First-principles data

[r2SCAN+rVV10] W4S2Se3Te3 (P3m1): density = 9.053 g/cm³, mean distance to the nearest neighbour = 2.559 Å, lattice constant a = 3.348 Å, lattice constant c = 26.82 Å, mean distance from the W site to its 6 nearest neighbours = 2.575 Å
[DFT-PBE] RuCoIrSi6 (I4mm): density = 6.618 g/cm³, mean distance to the nearest neighbour = 2.383 Å, lattice constant a = 3.829 Å, lattice constant c = 17.83 Å, mean distance from the Ir site to its 8 nearest neighbours = 2.482 Å
[rVV10] GaNbZr2H6 (Amm2), under an applied pressure of 1.5 GPa: density = 5.510 g/cm³, mean distance to the nearest neighbour = 1.999 Å, mean distance from the Ga site to its 8 nearest neighbours = 2.373 Å
[DFT-PBE] Sc2GaAlO6 (R3): density = 4.462 g/cm³, mean distance to the nearest neighbour = 1.952 Å, lattice constant a = 5.163 Å, lattice constant c = 13.67 Å, mean distance from the Ga site to its 6 nearest neighbours = 2.043 Å
[r2SCAN+rVV10] As4S3Te3 (C2/m): density = 5.183 g/cm³, mean distance to the nearest neighbour = 2.572 Å, lattice constant a = 19.96 Å, lattice constant b = 3.842 Å, lattice constant c = 6.523 Å, β of the conventional cell = 94.36 °
[DFT-PBEsol] Ni2PdSn (Fm-3m): density = 10.49 g/cm³, mean distance to the nearest neighbour = 2.602 Å, lattice constant a = 6.008 Å, mean distance from the Pd site to its 8 nearest neighbours = 2.602 Å
[DFT-PBEsol] Na2Li2AsBr (R3m): density = 2.354 g/cm³, mean distance to the nearest neighbour = 2.689 Å, lattice constant a = 4.673 Å, lattice constant c = 24.02 Å, mean distance from the Na site to its first shell of neighbours = 2.982 Å
[DFT-r2SCAN] VWC2 (Pmm2): density = 10.87 g/cm³, mean distance to the nearest neighbour = 2.151 Å, lattice constant a = 2.766 Å, lattice constant b = 2.874 Å, lattice constant c = 4.975 Å, mean distance from the V site to its 6 nearest neighbours = 2.146 Å
[DFT-PBE] Tl6SeO6 (R-3): density = 9.230 g/cm³, mean distance to the nearest neighbour = 2.164 Å, lattice constant a = 9.627 Å, lattice constant c = 9.423 Å, mean distance from the Se site to its 6 nearest neighbours = 1.866 Å
[DFT-PBE] Ba2ZrHfO6 (P4/mmm): density = 7.109 g/cm³, mean distance to the nearest neighbour = 2.277 Å, lattice constant a = 4.213 Å, lattice constant c = 8.427 Å, mean distance from the Hf site to its 6 nearest neighbours = 2.103 Å
[DFT-PBE] FeBr2 (P42/mnm) (remark: not the ground state): density = 4.704 g/cm³, mean distance to the nearest neighbour = 2.587 Å, lattice constant a = 6.308 Å, lattice constant c = 3.826 Å, mean distance from the Br site to its 3 nearest neighbours = 2.631 Å [expt.: FeBr2 (C6, P-3m1): density = 4.636 g/cm³]
[DFT-PBEsol] TaNbN2 (Pmmn): density = 11.99 g/cm³, mean distance to the nearest neighbour = 2.188 Å